Simulation summary

PbSiSn2 (I-42d), +1% uniaxial deformation along [110] | DFT-r2SCAN | V/N: 32 A^3/atom
ordered MgSe0.4Te0.6 (I-4m2) | DFT-HSE06 | V/N: 31 A^3/atom
In2Mg2Sr (I4/mmm) | PET-MAD-S 1.6 (machine-learned potential) (remark: doubtful: it relaxed to a cell whose proportions differ from the given one's by over 8%) | V/N: 29 A^3/atom
FeIn3 (P42/mnm) | BEEF-vdW | V/N: 22 A^3/atom